- trigonal GST-147, biaxially strained by +2% in the (0001) plane, cell otherwise fixed: rVV10 (remark: doubtful) energy relative to the unstrained cell 7.384 meV/atom
- tetragonal ordered Ba0.5Ca0.5TiO3 in P4mm, (001) biaxial strain, ε = -1.5%: DFT-PBE energy relative to the unstrained cell 1.839 meV/atom, mean in-plane stress, positive in tension -1.639 GPa